Computed values

- AgPtO2 in P2/m, at 300 K: DFT-r2SCAN frequency at 50% cumulative lattice thermal conductivity for 100 nm grains 152 cm⁻¹, frequency at 90% cumulative lattice thermal conductivity for 100 nm grains 294 cm⁻¹